Calculated properties

ε-InSe, In-site Sr (Sr$_\text{In}$) (site 2 of 2), on 1 of 16 sublattice sites by vdW-DF2 (remark: doubtful: the moment doesn't fit the electron count, so bands are partly filled on this k-mesh) => total spin moment m$_s$ of the cell 0.804 μB, largest local spin magnetic moment μ$_{spin}$ 0.116 μB
TaVW$_4$(110) slab [P4/mmm], 4.4 Å slab by r²SCAN+SOC => vacuum work function 4.73 eV
Co2Sb3 [R-3c] by PBEsol => lowest optical phonon frequency at Γ (imaginary shown as negative) 74.09 cm-1
AuBa$_6$PdPt$_2$ [R3], Pt-site Mn (Mn$_\text{Pt}$) (site 1 of 2), on 1 of 6 sublattice sites by r²SCAN => DOS within ~0.4 eV of E$_F$ 0.659 states/eV per atom, spin polarization near E$_F$ -4.08 %, total spin moment m$_s$ of the cell 4.088 μB, largest local spin magnetic moment μ$_{spin}$ 4.408 μB
HfIn$_2$Pd$_4$Zr(11-20) slab [P-6m2], 6.7 Å slab by HSE06 => vacuum work function 4.35 eV
TiWCoPt [Pmmm], neutral Ti vacancy, 32-atom cell, from the pure elements by r²SCAN => ΔE$_f$ 3.41 eV
anatase-type NOTa by HSE06 => computed widest band gap in the vicinity of the Fermi level 2.643 eV, computed HOMO-LUMO gap 2.643 eV [experimental value: NOTa (P21/c): band gap 2.5 eV (approximate value)]
IrCo6Ni [P-6m2], neutral Ir-on-Co antisite (site 2 of 2), 24-atom cell, from the pure elements by HSE06 (remark: doubtful: it includes the strain energy of another functional's geometry) => ΔE$_f$ -0.34 eV